{"formula": "Sn2Cs2O3", "sg": "R-3m, #166", "xc": "r2SCAN+rVV10", "calculated band gap [eV]": 1.1}
{"formula": "TlCa3As", "sg": "Cmcm, #63", "xc": "r²SCAN", "calculated band gap [eV]": 0.0}
{"formula": "IrBiSe", "sg": "P213, #198", "xc": "HSE", "calculated band gap [eV]": 1.2}
{"formula": "CdBi2O2Se2", "sg": "P42/nmc, #137", "xc": "HSE", "calculated band gap [eV]": 1.8}